Calculations on Na2Ba2UO2S4 [P-1, No. 2] with r2SCAN meta-GGA yield a heat of formation of -2.33 eV atom⁻¹.
With DFT (PBE), we obtain for LiBaCaAu [Pmmn, No. 59] a heat of formation of -0.42 eV atom⁻¹.